{"compound": "amorphous InGaZnO4", "system": "O atom (neighbours In at 2.11 Å (which has 5 O), In at 2.12 Å (5 O), In at 2.13 Å (5 O); 2.77 Å from the defect) at an O vacancy holding one H (charge +1; as H on metal; the missing O was bonded to 1 In, 1 Ga and 1 Zn; nearest metals Ga at 2.0 Å, Zn at 2.0 Å, In at 2.5 Å, Zn at 3.2 Å and In at 3.4 Å)", "method": "r²SCAN", "remark": "not checked against measurements; a learned potential made the glass; without the cell's charged background, about 0.2 eV higher per unit of positive charge; with the core hole its sign may differ", "initial-state O 1s binding-energy shift (relative to its element's mean in the defect-free film) [eV]": 0.18, "initial-state O 1s binding-energy shift (relative to the same atom without the defect) [eV]": 0.57}